Computed values

According to r2SCAN-D4//ωB97X-D3(BJ), the product complex of the gas-phase abstraction Cu(dmap)2 + OH → Cu(CH3N(CH3)CH2C(CH3)O)(dmap) + H2O (singlet; dmap: 1-dimethylamino-2-propoxide) (remark: not checked against measurements) has an enthalpy relative to the separated reactants at 298 K of -242.3 kJ/mol.
At the r2SCAN-D4//ωB97X-D3(BJ) level, the product complex of the gas-phase silylation MoOF4 + SiH2Cl2 → MoO(SiHCl2)F3 + HF (singlet) (remark: not checked against measurements) shows an enthalpy relative to the separated reactants at 298 K of 78.7 kJ/mol.
At the PBE0-D3(BJ)//ωB97X-D3(BJ) level, the product complex (PC) for the ligand exchange RuOF4(g) + TiCl4(g) → RuOClF3(g) + TiCl3F(g) (total electron spin 0) (remark: not checked against measurements) shows an enthalpy relative to the separated reactants at 298 K of -67.2 kJ/mol.
According to PW6B95-D3(BJ)//ωB97X-D3(BJ), the product-side complex along the gas-phase abstraction path from MoOCl3 + SiCl3 to MoOCl2 + SiCl4 (S = 1) (remark: not checked against measurements) has an enthalpy relative to the separated reactants at 298 K of -138.7 kJ/mol.
According to PW6B95-D3(BJ)//ωB97X-D3(BJ), an intermediate of the gas-phase silylation Pt(acac)2 + SiHCl3 → Pt(SiCl3)(acac) + Hacac (singlet, whose only reacting bonds are the old Pt-O and the new Pt-Si; Hacac: acetylacetone (enol), acac: acetylacetonate) (remark: not checked against measurements) has an enthalpy relative to the separated reactants at 298 K of -48.1 kJ/mol.
According to PW6B95-D3(BJ)//ωB97X-D3(BJ), an intermediate of the gas-phase silylation Mo(CH2CHCH2)Cp(CO)2 + Si2Cl6 → Mo(SiCl3)Cp(CO)2 + SiCl3CH2CHCH2 (singlet, whose only reacting bonds are the old Mo-C and the new Mo-Si, off the path) (remark: not checked against measurements) has an enthalpy relative to the separated reactants at 298 K of 60.5 kJ/mol.
At the ωB97M-V//ωB97X-D3(BJ) level, the reactant complex of the gas-phase protolysis Nb(CH3)3Cl2 + HCOOH → Nb(HCOO)(CH3)2Cl2 + CH4 (singlet) (remark: not checked against measurements) shows an enthalpy relative to the separated reactants at 298 K of -35.4 kJ/mol.
According to PBE0-D3(BJ)//ωB97X-D3(BJ), the post-reaction complex of the gas-phase silylation Al(N(CH3)2)3 + Si2H6 → Al(N(CH3)2)2(SiH3) + SiH3N(CH3)2 (total electron spin 0) (remark: not checked against measurements) has an enthalpy relative to the separated reactants at 298 K of -67.6 kJ/mol.
At the PBE0-D3(BJ)//ωB97X-D3(BJ) level, the reactant-side complex (gas-phase ligand exchange, ScBr3 + In(CH3)3 → Sc(CH3)Br2 + In(CH3)2Br) (total electron spin 0) (remark: not checked against measurements) shows an enthalpy relative to the separated reactants at 298 K of -91.7 kJ/mol.
At the PBE0-D3(BJ)//ωB97X-D3(BJ) level, the product complex of the gas-phase protolysis Ru(C2H5)Cp(CO)2 + CH3CH2OH → Ru(CH3CH2O)(C2H5)(CO)2 + CpH (total electron spin 0) (remark: not checked against measurements) shows an enthalpy relative to the separated reactants at 298 K of 102.9 kJ/mol.
At the PW6B95-D3(BJ)//ωB97X-D3(BJ) level, the reactant complex of the gas-phase addition Nb((CH3)3CN)(N(CH3)2)3 + BCl3 → Nb(BCl2NC(CH3)3)(N(CH3)2)3Cl (total electron spin 0) (remark: not checked against measurements) shows an enthalpy relative to the separated reactants at 298 K of -184.7 kJ/mol.
According to PBE0-D3(BJ)//ωB97X-D3(BJ), a gas-phase ligand-exchange intermediate (reactants Ti(CH3)3I + Al(CH3)3, products Ti(CH3)4 + Al(CH3)2I) (singlet, containing both reactant and product bonds, off the reaction pathway) (remark: not checked against measurements) has an enthalpy relative to the separated reactants at 298 K of -30.5 kJ/mol.
According to PW6B95-D3(BJ)//ωB97X-D3(BJ), the reactant complex of the gas-phase oxidative addition Rh(hfac)(CO) + SiH2Cl2 → Rh(SiH2Cl)(hfac)Cl(CO) (singlet; hfac: hexafluoroacetylacetonate) (remark: not checked against measurements) has an enthalpy relative to the separated reactants at 298 K of -90.6 kJ/mol.
According to r2SCAN-D4//ωB97X-D3(BJ), an intermediate of the gas-phase ligand exchange Sc(N(CH3)2)3 + Al(CH3)3 → Sc(N(CH3)2)2(CH3) + Al(N(CH3)2)(CH3)2 (singlet spin state, old bonds retained alongside the new) (remark: not checked against measurements) has an enthalpy relative to the separated reactants at 298 K of -194.6 kJ/mol.
According to ωB97M-V//ωB97X-D3(BJ), the reactant complex of the gas-phase protolysis MgCp2 + N2H4 → Mg(NH2NH)Cp + CpH (total electron spin 0) (remark: not checked against measurements) has an enthalpy relative to the separated reactants at 298 K of -41.9 kJ/mol.
According to PW6B95-D3(BJ)//ωB97X-D3(BJ), the reactant-side complex (gas-phase ligand exchange, GeCl3CH3 + Al(CH3)3 → GeCl2(CH3)2 + Al(CH3)2Cl) (total electron spin 0) (remark: not checked against measurements) has an enthalpy relative to the separated reactants at 298 K of -29.5 kJ/mol.